Calculated properties

## otherwise H-terminated Si(001)-2×1, band of the Si-H stretch of SiH2 bonded to two Si (the higher in wavenumber of 2 such; one mode per cell) at the reacting site before the step Cl* + H* → HCl(g) (with both atoms from the first of two neighbouring top atoms that aren't dimerised (SiH-Cl and SiH-H); each site atom also has an outer H), 2.4 nm² cell
DFT (PBEsol) results
ν̃_harm: 2146 cm-1

## α-cristobalite SiO2(101) slab bearing 4.9 single silanols (≡Si-OH) per square nanometer of surface, gain peak (mostly the O-H stretch of OH bonded to Si) in the infrared difference spectrum (after less before, reacting groups only, field normal to the surface, 20 cm-1 line width) of the step Hf-O-H* + HfCl4 → Hf-O-HfCl3* + HCl (earlier: HfCl4 binds at O-H and loses Cl as HCl, then H2O replaces the grafted group's Cl with OH, releasing HCl (three times)), 1.6 nm² cell
r²SCAN+rVV10 results
remark: such values missed their lab check in r2SCAN+rVV10; the product may have lower forms
ν̃_harm: 3780 cm-1